First-principles data

1. ordered HgS$_{0.25}$Se$_{0.25}$Te$_{0.5}$ [P$\bar{4}$2m]: PET-MAD-S 1.6 (machine-learned potential) elastic constant C44 18.22 GPa, Poisson's ratio (Hill average) 0.370, longitudinal speed of sound in a polycrystal 2.805 km/s, transverse speed of sound in a polycrystal 1.272 km/s, elastic Debye temperature 135.1 K
2. ScLi$_{2}$CsBr$_{6}$ [R$\bar{3}$]: DFT (PBEsol) static dielectric constant 7.5
3. CV$_{2}$ [P$\bar{3}$m1]: DFT (PBEsol) phonon-limited resistivity at 300 K 28.3 μΩ cm
4. Hf4AuC2As [P-6m2]: HSE06 hybrid DFT computed band gap 0.00 eV
5. Na<sub>2</sub>MnSnBr<sub>6</sub> [R3]: rSCAN largest spin moment on one atom 4.518 μB
6. SrBiBO4 [C2/m], on the lattice of BaBiBO4: M05-2X computed band gap 7.17 eV
7. NbMoPd [P4/nmm]: HSE06 hybrid DFT (remark: without LO-TO splitting) highest zone-center phonon 283 cm⁻¹
8. B3 beryllium selenide: SevenNet-l3i5+D3(BJ) (machine-learned potential) volume 16.8 Å³ per atom